We ran r²SCAN+rVV10 on tantalum(110)/tantalum hemicarbide (01−12) and found that its separation work is 4.22 J m⁻², its metal–substrate work of adhesion Wa (not exceeding 2σ_metal) is 4.22 J m⁻², its contact angle θ is 61.5 degrees and its vertical distance across the interface is 1.95 Å. We ran r²SCAN+rVV10 on a trigonal CaMg2As2(0001)/orthorhombic barium zinc oxysulfide (001) junction and found that its ideal work of separation (W_sep) is 0.520 J m⁻², its shortest interfacial contact distance is 2.40 Å and its interfacial dipole is -0.425 eV. When the cubic MgAg(110)/cubic gallium arsenide (110) contact is calculated with r²SCAN+rVV10 with HSE06 band edges (remark: this method failed a lab check: a barrier's change between two metals on one substrate), the electron barrier height is 0.720 eV and the hole barrier height is 0.586 eV. When CaZn2 (Imma) is calculated with DFT (r2SCAN), the crystallographic density Dx is 4.59 g/cm^3, the energy above the convex hull of competing phases is -35 meV atom⁻¹, the cohesion energy is 1.99 eV/atom and the electronic DOS g(EF) is 0.47 per eV per atom. When a B1 neodymium monosulfide (100)/orthorhombic barium zinc oxysulfide (010) junction is calculated with r²SCAN+rVV10, the shortest interfacial contact distance is 2.92 Å and the interfacial dipole is -0.444 eV. We ran r²SCAN+rVV10 on Pm-3m SrMg(110) on Pnma SnS(100) (remark: this method failed a lab check: work of separation) and found that its ideal work of separation (W_sep) is 1.39 J m⁻². When a tetragonal strontium orthotitanate (001)/orthorhombic perovskite barium titanate (100) junction is calculated with r²SCAN+rVV10, the ideal work of separation (W_sep) is 3.09 J m⁻², the shortest interfacial contact distance is 1.91 Å and the interfacial dipole is -2.80 eV. We ran r²SCAN+rVV10 on a NaCl-type lithium iodide (100)/cubic indium phosphide (100) junction and found that its ideal work of separation (W_sep) is 0.565 J m⁻², its shortest interfacial contact distance is 2.62 Å and its interfacial dipole is -0.0667 eV. We ran HSE06 + spin-orbit coupling on Al0.1875Ga0.8125N/In0.125Al0.875N on GaN(0001) and found that its conduction band discontinuity ΔEc (positive if higher in In0.125Al0.875N) is 0.437 eV, its calculated band gap Eg of Al0.1875Ga0.8125N is 3.57 eV and its calculated band gap Eg of In0.125Al0.875N is 4.34 eV. We ran r²SCAN+rVV10 on an aluminum oxychloride/CdPSe3 heterobilayer and found that its binding energy per unit area is 10.8 meV/Å^2, its d_interlayer is 3.49 Å and its interfacial dipole is -0.0706 eV. We ran r²SCAN+rVV10 on rhodium(111)/bixbyite-type indium oxide (110) (remark: this method failed a lab check: a work of adhesion's change between two substrates) and found that its separation work is 1.87 J m⁻², its metal–substrate work of adhesion Wa (not exceeding 2σ_metal) is 1.87 J m⁻² and its contact angle θ is 107 degrees. When Fd-3m Si(110) on R-3m SrCN2(01-12), fit 2 is calculated with r²SCAN+rVV10 with HSE06 band edges, the valence band discontinuity ΔEv (positive if higher in Si) is 3.00 eV and the conduction band discontinuity ΔEc (positive if higher in Si) is -0.296 eV. We ran r²SCAN+rVV10 with HSE06 band edges on the face-centered cubic aluminum(111)/antifluorite potassium sulfide (111) contact (remark: this method failed a lab check: a barrier's change between two metals on one substrate) and found that its electron barrier height is 2.60 eV and its hole barrier height is 0.759 eV. When a monoclinic Cu2SiS3(010)/t-ZrO2(100) junction is calculated with r²SCAN+rVV10, the ideal work of separation (W_sep) is 1.58 J m⁻², the shortest interfacial contact distance is 1.66 Å and the interfacial dipole is 2.51 eV. We ran r²SCAN+rVV10 on tin(100)/hafnium silicate (100) and found that its vertical distance across the interface is 2.18 Å. We ran HSE06 + spin-orbit coupling on the InxGa1−xP (x = 0.4375)/In0.375Ga0.625As0.375P0.625 heterojunction (substrate: In0.4375Ga0.5625P(001)) and found that its conduction band discontinuity ΔEc (positive if higher in In0.375Ga0.625As0.375P0.625) is -0.167 eV, its valence band discontinuity ΔEv (positive if higher in In0.4375Ga0.5625P) is -0.254 eV, its calculated band gap Eg of In0.4375Ga0.5625P is 1.99 eV and its calculated band gap Eg of In0.375Ga0.625As0.375P0.625 is 1.57 eV.